Computed values

Q: What does r2SCAN meta-GGA give for ordered K0.8Na0.2At [R-3m]?
A: The calculated widest gap in the density of states around EF is 3.466 eV and the calculated E_LUMO − E_HOMO is 3.466 eV.

Q: What does r2SCAN meta-GGA give for the neutral La vacancy (V_La) (site 2 of 2) in La3Pd12Ti [P4/mmm] (simulation box of 32 atoms)?
A: The mean density of states in a window of roughly ±0.4 eV centred on EF is 0.450 states/eV per atom.